Compound & Symmetry & System & Functional & Result \\
\hline
orthorhombic ordered Mg$_{0.5}$Zn$_{0.5}$O & Pmc2$_1$ & Be substituting for Zn ($\mathrm{Be_{Zn}}$), atomically ordered alloy & r²SCAN & Bader charge of the Be atom (defect charge 0) 1.77 e \\
hexagonal molybdenum ditelluride & - & Be substituting for Mo ($\mathrm{Be_{Mo}}$) & r²SCAN+rVV10 & Bader charge of the Be atom (defect charge -2) 1.42 e \\